DFT results

Within HSE, Fe on Hf's site in monoclinic HfO2 (space group P21/c) (charge +1, spin 5/2, about C1 symmetry, nucleus: Hf with 7 O at 2.04 to 2.25 Å, 3.13 Å from the atom with the most spin) (remark: hardly checked against measurements for such a metal; the isotropic part lacks core polarization) is found to have an isotropic ¹⁷⁷Hf hyperfine coupling a of 3.53 MHz and an axial ¹⁷⁷Hf hyperfine coupling b (A∥ = a + 2b) of 0.40 MHz.